Simulation summary

Na2SnCl6 (space group Fm-3m) was studied in r2SCAN0, where its calculated min. direct gap equals 4.628 eV. Sc2GeSiO7 (space group Cm) (-1.6% biaxial strain in the (001) plane) was studied in PBE, where its calculated min. direct gap equals 4.758 eV. theta-Al2O3 (space group C2/m) (-1% biaxial strain in the (001) plane) was studied in HSE06@PBE, where its calculated min. direct gap equals 6.949 eV. In the lab, unstrained Al2O3 (hR10, R-3c) shows a band gap of 8.7 eV (ceramic, >99% purity). Within GW (G0W0@PBE), Ga2AlP3 (space group P3m1) (-1.2% uniaxial strain along [1-100]) is found to have a calculated min. direct gap of 2.792 eV. Within HSE06@PBE, AlBN2 (space group P-3m1) (at 1.5 GPa) is found to have a calculated min. direct gap of 3.320 eV. Within HSE06, NaBiHfTiO6 (space group F-43m) is found to have a calculated min. direct gap of 2.451 eV. InScAl2N4 (space group P3m1) was studied in r2SCAN, where its calculated min. direct gap equals 2.023 eV. Within HSE06@PBE, SnZnS2 (space group R3m) is found to have a calculated min. direct gap of 1.611 eV. InGaSe2 (space group P-6m2) was studied in GW (G0W0@PBEsol), where its calculated min. direct gap equals 1.161 eV. Within r2SCAN, Sr3Bi2O8 (space group R-3m) is found to have a calculated min. direct gap of 1.735 eV. TiSSe (space group P3m1) (on the lattice of ZrSSe) was studied in r2SCAN, where its calculated min. direct gap equals 0.451 eV. Ru4Ge3Si (space group R3) was studied in PBE+rVV10L (remark: doubtful: the gap is so narrow that the bands may be crossed or inverted), where its calculated min. direct gap equals 0.254 eV. Within HSE06@PBE, ZrSiO4 (space group P4/nbm) (+3% shear strain between [100] and [001]) is found to have a calculated min. direct gap of 5.551 eV. Within PBE, SnAl2HfO6 (space group P4/mmm) (at 4 GPa) is found to have a calculated min. direct gap of 2.280 eV. CsSbP2O8 (space group P-3) (+1.6% uniaxial strain along [0001]) was studied in LDA, where its calculated min. direct gap equals 3.285 eV. An atomically thin sheet of GeBi2Te4 (+1% biaxial strain in its plane) was studied in PBEsol, where its calculated min. direct gap equals 0.581 eV.